First-principles data

When N<sub>2</sub>O adsorbed on silanol-terminated α-quartz SiO<sub>2</sub>(0001), 9.7 geminal Si–OH nm⁻² (molecular adsorption, coverage 0.70 nm⁻²) is calculated with HSE06-D3//r2SCAN+rVV10 (remark: the same calculation in r2SCAN+rVV10 missed its lab check), the adsorption energy (negative if bound) is -0.19 eV.